Calculated properties

We ran ωB97M-V//r2SCAN+rVV10 on the reaction O-H* + TiBr4 → O-TiBr3* + HBr at a full inhibitor layer of (dimethylamino)trimethylsilane (bound by SiMe3(NMe2) + H* → SiC3H9* + C2H7N; 0.7 per nm²) on methylated a-SiO₂ (SiOCH model) with 2.8 Si-CH₃ and 1.4 OH per nm² (surface cell area 1.45 nm²) (remark: not checked against measurements; one patch of a glass that a learned potential made; the slab may have a lower form) and found that its transition-state energy (relative to the separated reactants) is 0.55 eV, its activation barrier (from the adsorbed state) is 1.12 eV, its shift of the transition-state energy by the inhibitor (inhibited less uninhibited surface, each at its best site) is 0.50 eV, its reaction energy (from the separated reactants to the adsorbed products) is -0.19 eV and its reaction energy (from the separated reactants to the separated products) is 0.25 eV.